According to PBE, AlCu (space group Pmmn) (+3.6% biaxial strain in the (010) plane) has a longest distance from Al to its first shell of neighbours of 2.980 Å and a strain normal to the (010) plane of -5.039 %.
According to PBE, SnGeSiS6 (space group Cc) (at 3 GPa) has a mean electron effective mass of 0.48 m_e.
According to AM05, trigonal AgAl2Cu (space group P-3m1) has a density of states within about 0.2 eV of the Fermi level of 0.385 states/eV per atom and a mean Fermi velocity of 9.986 10⁵ m/s.
At the PET-MAD-S 1.6 (machine-learned potential) level, YScAlN3 (space group P3m1) shows an elastic constant C44 of 129.1 GPa, a Poisson's ratio (Hill average) of 0.235, a longitudinal speed of sound in a polycrystal of 8.425 km/s, a transverse speed of sound in a polycrystal of 4.959 km/s and an elastic Debye temperature of 727.7 K.
At the revPBE+D3(BJ) level, InS (space group C2/m) (-0.5% biaxial strain in the (001) plane) shows a lowest optical phonon at the zone centre (negative if imaginary) of 45.16 cm⁻¹.
At the PET-OMat-S (machine-learned potential) level, tetragonal Co6MoNb (space group P4/mmm) shows a formation energy of -0.1 eV/atom.
At the PBEsol level, B1 BrCs shows a computed smallest direct gap of 4.316 eV. When BrCs (CsCl type, Pm-3m) is measured, the band gap is 7.3 eV (mostly low-temperature values).
According to r²SCAN, tetragonal Li2OSeZn (space group P4/mmm) (+1.2% uniaxial deformation along [100]) has a computed band gap of 0.7 eV.
At the GW (G0W0 from PBE) level, orthorhombic Ga2InP3 (space group Imm2) shows a computed band gap of 2.1 eV.
At the PBEsol level, tetragonal Ba2O6PbZr (space group P4/mmm) (+3% [001] uniaxial strain, lateral dimensions fixed) shows a mean distance to the nearest neighbour of 2.289 Å, a shortest distance from O to its first shell of neighbours of 2.107 Å and a longest distance from O to its first shell of neighbours of 2.231 Å.
At the PBEsol+D3(BJ) level, an atomically thin sheet of BiCl2PSn2 shows a computed smallest direct gap of 0.368 eV.
According to PET-OMat-S (machine-learned potential), rhombohedral GeMnO3 (space group R3c) (remark: not the ground state) has a shear modulus (Hill average) of 90.10 GPa, a Young's modulus (Hill average) of 228.8 GPa, an elastic constant C11 of 328.9 GPa, an elastic constant C12 of 138.8 GPa, an elastic constant C13 of 82.09 GPa and an elastic constant C33 of 253.4 GPa.
According to PBE+D3(BJ), hexagonal NbReS2Te2 (space group P-6m2) (pressurized to 4 GPa) has a volume of 20 Å³/atom.
At the r²SCAN level, rhombohedral BiTe2Tl (space group R-3m) shows a formation energy of -0.4 eV/atom.
At the PBEsol level, schiavinatoite (BNbO4) (shear strain of +1.5% between the [110] and [001] directions) shows a computed smallest direct gap of 2.567 eV.
According to EAM (force field), Co2PtNi (space group Cmmm) (-1.5% uniaxial strain along [001]) has an energy relative to the unstrained cell of 1.463 meV/atom and a uniaxial stress, positive in tension of -2.646 GPa.